DFT results

With G0W0+BSE, we obtain for monoclinic Al2 Cl2 S1 Se1 (space group Pm) a binding energy E_b of the lowest-energy direct exciton of 0.785 eV, a R(589 nm) of 11.28 % and an optical constant n at 589 nm of 2.011. With HSE06+BSE, we obtain for RbKH2S2O6 (space group P-1) (2 + 2 superlattice) a binding energy E_b of the lowest-energy direct exciton of 2.235 eV, an E_X (lowest bright state) of 4.426 eV and a refractive index at λ = 589 nm from the Bethe–Salpeter equation of 1.679.